Simulation summary

BaCo2Ga2 (space group I4/mmm, tetragonal)
functional: DFT-r2SCAN
remark: doubtful: it includes the strain energy of another functional's geometry
E_form: -0.06 eV per atom

BaHfS4 (space group C2/c, monoclinic)
functional: DFT-PBEsol
E_form: -1.43 eV per atom

Fe2PtNiSi4 (space group Amm2)
functional: DFT-r2SCAN
E_form: -0.29 eV per atom

Ga2Al2P3Sb (space group R3m, rhombohedral)
functional: PET-MAD-S 1.6 (machine-learned potential)
E_form: -0.45 eV per atom

YLaAl4 (space group F-43m, cubic)
functional: mBEEF
E_form: -0.54 eV per atom

Eu2MgH6 (space group P-3m1, trigonal)
functional: DFT-HSE06
remark: doubtful: it includes the strain energy of another functional's geometry
E_form: -0.49 eV per atom

Ti3Al7 (space group C2/m, monoclinic)
functional: SG4
E_form: -0.42 eV per atom

Cu4ZrS4 (space group I-42m, tetragonal)
functional: DFT-PBEsol
E_form: -0.62 eV per atom